[ωB97M-V/C-PCM//B3LYP-D4] aqueous cleavage of the Si-Si bond of Si(OSiH3)3-SiH3 (a cluster model of silicon under its native oxide) by water, +3 explicit H2O, pure H2O, associative (remark: this method missed its lab check; in ωB97M-V/SMD it lies below a neighboring minimum, so is no barrier from that side): Gibbs energy of the fourth transition state relative to the separated reactants (2 H transfers, 25 °C) = 89.2 kJ/mol
[PBE0-D3(BJ)/SMD//B3LYP-D4] wet-chemical oxidation of the Ge-Si bond in SiGe (GeH2(SiH3)-SiH3 cluster) by F⁻-containing aqueous H2O2, 3 extra waters included explicitly, relative to the preassociated etchant at 1 M, multistep oxidation path (remark: this method missed its lab check): Gibbs energy of the fourth transition state relative to the separated reactants (Ge-O forms, O-O breaks and H transfer, 25 °C) = 97.5 kJ/mol, Gibbs energy of the product complex relative to the separated reactants (25 °C) = -369.4 kJ/mol
[PBE0-D3(BJ)/SMD//B3LYP-D4] F⁻-induced Ge–O bond scission in the GeO2 model cluster GeF3-OGe(OH)3 in water, explicit solvation by 3 further H2O, 1 mol dm⁻³ etchant, by an associative mechanism (remark: this method missed its lab check): Gibbs energy of the fourth transition state relative to the separated reactants (Ge-O breaks, 25 °C) = -46.1 kJ/mol, Gibbs energy of the product complex relative to the separated reactants (25 °C) = -71.4 kJ/mol
[ωB97M-V/C-PCM//B3LYP-D4] F⁻-induced Ge–O bond scission in the GeO2 model cluster GeCl3-OGeH3 in water, explicit solvation by 3 further H2O, 1 mol dm⁻³ etchant, by an associative mechanism (remark: this method missed its lab check): Gibbs energy of the fourth transition state relative to the separated reactants (Ge-O breaks, 25 °C) = 0.9 kJ/mol, Gibbs energy of the product complex relative to the separated reactants (25 °C) = -20.2 kJ/mol
[ωB97M-V/C-PCM//B3LYP-D4] aqueous cleavage of the Si-O bond of SiF3-OSO2OH (a cluster model of SiO2 in sulfuric acid) by acid hydrolysis with H3O⁺, explicit solvation by 3 further H2O, 1 mol dm⁻³ etchant, by an associative mechanism (remark: this method missed its lab check; probably too high, as the hydronium must stay beside the bond): Gibbs energy of the fourth transition state relative to the separated reactants (Si-O breaks, 25 °C) = 51.0 kJ/mol, Gibbs energy of the product complex relative to the separated reactants (25 °C) = 25.2 kJ/mol
[PBE0-D3(BJ)/SMD//B3LYP-D4] the aqueous cleavage of the Si-N bond of Si(OH)3-NH2 (a cluster model of silicon nitride) by F⁻, 1 further explicit water, etchant at 1 mol/L, associative path (remark: this method missed its lab check; with so few waters the separated reactants lie too high, so the etchant seems too reactive): Gibbs energy of the fourth transition state relative to the separated reactants (Si-N breaks, 25 °C) = 4.7 kJ/mol, Gibbs energy of the product complex relative to the separated reactants (25 °C) = -44.5 kJ/mol
[ωB97M-V/SMD//B3LYP-D4] aqueous Si–N cleavage of the Si(OH)2F-NHSiH3 cluster model of SiN_x with water as the reactant and H3PO4 as the promoter, explicit solvation by 3 further H2O, 1 mol dm⁻³ etchant, by an associative mechanism (remark: this method missed its lab check): Gibbs energy of the fourth transition state relative to the separated reactants (Si-N breaks, 25 °C) = 16.9 kJ/mol, Gibbs energy of the product complex relative to the separated reactants (25 °C) = -22.0 kJ/mol
[r2SCAN-D4/SMD//B3LYP-D4] aqueous reaction Si(OH)3-NH2 + OH⁻ (Si–N scission, SiN_x cluster model), explicit solvation by 4 further H2O, 1 mol dm⁻³ etchant, by an associative mechanism (remark: this method missed its lab check): Gibbs energy of the fourth transition state relative to the separated reactants (Si-N breaks, 25 °C) = -12.3 kJ/mol, Gibbs energy of the product complex relative to the separated reactants (25 °C) = -59.8 kJ/mol
[ωB97M-V/SMD//B3LYP-D4] Si–O bond scission in aqueous Si(OH)F2-OSiH3, a molecular model of SiO2, by H2O with the aid of H3PO4, explicit solvation by 3 further H2O, 1 mol dm⁻³ etchant, by an associative mechanism (remark: this method missed its lab check): Gibbs energy of the fourth transition state relative to the separated reactants (Si-O breaks, 25 °C) = 59.5 kJ/mol, Gibbs energy of the product complex relative to the separated reactants (25 °C) = 39.8 kJ/mol
[LC-ωPBE-D3(BJ)/SMD//B3LYP-D4] Si–O bond cleavage in SiF3-OB(OH)3⁻ (borosilicate glass cluster model) by H3PO4 in aqueous solution, explicit solvation by 3 further H2O, 1 mol dm⁻³ etchant, by an associative mechanism (remark: this method missed its lab check; in ωB97M-V/SMD it lies below a neighboring minimum, so is no barrier from that side): Gibbs energy of the fourth transition state relative to the separated reactants (2 H transfers, 25 °C) = 0.5 kJ/mol
[r2SCAN-D4/SMD//B3LYP-D4] aqueous Si–N cleavage of the Si(NHSiH3)2F-NHSiH3 cluster model of SiN_x with water as the reactant and H2SO4 as the promoter, extra explicit H2O: 3, etchant: 1 mol/L, preassociated, mechanism: associative (remark: this method missed its lab check): Gibbs energy of the fourth transition state relative to the separated reactants (2 H transfers, 25 °C) = 22.0 kJ/mol, Gibbs energy of the fourth intermediate relative to the separated reactants (adduct, 25 °C) = 7.8 kJ/mol, Gibbs energy of the fifth intermediate relative to the separated reactants (adduct, 25 °C) = -2.5 kJ/mol, Gibbs energy of the fifth transition state relative to the separated reactants (Si-O breaks, 25 °C) = 22.5 kJ/mol, Gibbs energy of the sixth intermediate relative to the separated reactants (adduct, 25 °C) = 5.3 kJ/mol, Gibbs energy of the seventh intermediate relative to the separated reactants (adduct, 25 °C) = -7.2 kJ/mol
[LC-ωPBE-D3(BJ)/SMD//B3LYP-D4] the aqueous oxidation of the Ge-Sn bond of GeF3-SnH3 (a cluster model of GeSn) by H2O2, 3 further explicit waters, etchant at 1 mol/L, multistep oxidation (remark: this method missed its lab check): Gibbs energy of the fourth transition state relative to the separated reactants (Sn-O forms and Sn-O breaks, 25 °C) = 80.3 kJ/mol, Gibbs energy of the fourth intermediate relative to the separated reactants (with the bond broken and nothing in its place, 25 °C) = 54.7 kJ/mol, Gibbs energy of the fifth transition state relative to the separated reactants (Ge-O forms and O-O breaks, 25 °C) = 127.1 kJ/mol, Gibbs energy of the product complex relative to the separated reactants (25 °C) = -362.1 kJ/mol
[LC-ωPBE-D3(BJ)/SMD//B3LYP-D4] Si–O bond scission in aqueous SiF3-OSiH3, a molecular model of SiO2, by H2O with the aid of HF, explicit solvation by 3 further H2O, 1 mol dm⁻³ etchant, by an associative mechanism (remark: this method missed its lab check): Gibbs energy of the fourth transition state relative to the separated reactants (Si-O breaks, 25 °C) = 47.6 kJ/mol, Gibbs energy of the product complex relative to the separated reactants (25 °C) = 25.2 kJ/mol
[LC-ωPBE-D3(BJ)/SMD//B3LYP-D4] the aqueous cleavage of the Si-O bond of Si(OSiH3)2F-OSiH3 (a cluster model of SiO2) by water, 3 further explicit waters, in pure water, associative path (remark: this method missed its lab check): Gibbs energy of the fourth transition state relative to the separated reactants (Si-O breaks, 25 °C) = 54.1 kJ/mol, Gibbs energy of the product complex relative to the separated reactants (25 °C) = 26.7 kJ/mol
[ωB97M-V/SMD//B3LYP-D4] the aqueous cleavage of the Si-N bond of SiF3-NH2 (a cluster model of silicon nitride) by HF, 3 further explicit waters, etchant at 1 mol/L, associative path (remark: this method missed its lab check): Gibbs energy of the fourth transition state relative to the separated reactants (Si-N breaks and 3 H transfers, 25 °C) = -6.6 kJ/mol, Gibbs energy of the product complex relative to the separated reactants (25 °C) = -94.4 kJ/mol
[ωB97M-V/C-PCM//B3LYP-D4] ethylenediamine-assisted hydrolysis of the Si–Si bond in the silicon cluster model SiH2(SiH3)-SiH3 in aqueous solution, explicit solvation by 3 further H2O, 1 mol dm⁻³ etchant, by an associative mechanism (remark: this method missed its lab check): Gibbs energy of the fourth transition state relative to the separated reactants (H transfer, 25 °C) = 70.4 kJ/mol, Gibbs energy of the product complex relative to the separated reactants (25 °C) = -40.4 kJ/mol
[PBE0-D3(BJ)/SMD//B3LYP-D4] breaking of the Si-O bond in a cluster model of SiO2, Si(OH)3-OSiH3, on reaction with H2F3⁻ in the aqueous phase, explicit solvation by 3 further H2O, 1 mol dm⁻³ etchant, by an associative mechanism (remark: this method missed its lab check; in ωB97M-V/SMD it lies below a neighboring minimum, so is no barrier from that side): Gibbs energy of the fourth transition state relative to the separated reactants (Si-O breaks, 25 °C) = 43.0 kJ/mol
[ωB97M-V/SMD//B3LYP-D4] Si–O bond cleavage in Si(NH2)3-OSiH3 (silicon oxynitride cluster model) by H2O in aqueous solution, +3 explicit H2O, pure H2O, associative (remark: this method missed its lab check): Gibbs energy of the fourth transition state relative to the separated reactants (Si-O forms, 25 °C) = 50.6 kJ/mol, Gibbs energy of the fourth intermediate relative to the separated reactants (adduct, 25 °C) = -14.4 kJ/mol, Gibbs energy of the fifth transition state relative to the separated reactants (Si-O breaks, 25 °C) = 31.4 kJ/mol, Gibbs energy of the product complex relative to the separated reactants (25 °C) = -16.3 kJ/mol
[ωB97M-V/SMD//B3LYP-D4] ethylenediamine-assisted hydrolysis of the Si–N bond in the silicon nitride cluster model Si(NHSiH3)2F-NHSiH3 in aqueous solution, explicit solvation by 3 further H2O, 1 mol dm⁻³ etchant, by an associative mechanism (remark: this method missed its lab check): Gibbs energy of the fourth transition state relative to the separated reactants (Si-N breaks and H transfer, 25 °C) = 16.1 kJ/mol, Gibbs energy of the product complex relative to the separated reactants (25 °C) = -15.0 kJ/mol
[ωB97M-V/C-PCM//B3LYP-D4] the aqueous cleavage of the Si-N bond of Si(OH)3-NHSiH3 (a cluster model of silicon nitride) by HO2⁻ (keeping its O-O bond), 3 further explicit waters, etchant at 1 mol/L, associative path (remark: this method missed its lab check; in ωB97M-V/SMD it lies below a neighboring minimum, so is no barrier from that side): Gibbs energy of the fourth transition state relative to the separated reactants (Si-N breaks, 25 °C) = 12.1 kJ/mol
[LC-ωPBE-D3(BJ)/SMD//B3LYP-D4] aqueous cleavage of the Si-O bond of Si(CH2Cl)(OH)2-OSiH3 (a cluster model of a low-k film or a silane's monolayer) by HF with H3O⁺, extra explicit H2O: 3, etchant: 1 mol/L, preassociated, mechanism: associative (remark: this method missed its lab check; the vibrations don't confirm a saddle): Gibbs energy of the fourth transition state relative to the separated reactants (Si-O breaks, 25 °C) = 51.6 kJ/mol
[LC-ωPBE-D3(BJ)/SMD//B3LYP-D4] aqueous reaction SiF3-N(SiH3)2 + H2F3⁻ (Si–N scission, SiN_x cluster model), explicit solvation by 3 further H2O, 1 mol dm⁻³ etchant, by an associative mechanism (remark: this method missed its lab check; no saddle was found, so a constrained structure stands in for it): Gibbs energy of the fourth transition state relative to the separated reactants (Si-N breaks, 25 °C) = -42.7 kJ/mol
[ωB97M-V/C-PCM//B3LYP-D4] cleavage of the Ta–O bond by H2O2 (O–O bond retained) in water for the TaO(OH)2-OTaO(OH)2 cluster model of Ta2O5, 3 additional explicit H₂O, etchant at 1 mol L⁻¹, path starting with binding of the new group at the metal center (remark: this method missed its lab check; includes the metal's uptake of water; the metal may hold too few waters; forms with a further bridge, which can be much lower, were left out): Gibbs energy of the fourth transition state relative to the separated reactants (2 H transfers, 25 °C) = -92.0 kJ/mol, Gibbs energy of the fourth intermediate relative to the separated reactants (with the bond whole and a new group other than water on the metal, 25 °C) = -139.8 kJ/mol, Gibbs energy of the fifth transition state relative to the separated reactants (Ta-O breaks, 25 °C) = -84.1 kJ/mol, Gibbs energy of the product complex relative to the separated reactants (25 °C) = -84.6 kJ/mol
[LC-ωPBE-D3(BJ)/SMD//B3LYP-D4] Si–O bond cleavage in SiF3-OB(OH)3⁻ (borosilicate glass cluster model) by HF in aqueous solution, explicit solvation by 3 further H2O, 1 mol dm⁻³ etchant, by an associative mechanism (remark: this method missed its lab check; in ωB97M-V/SMD it lies below a neighboring minimum, so is no barrier from that side): Gibbs energy of the fourth transition state relative to the separated reactants (H transfer, 25 °C) = -22.2 kJ/mol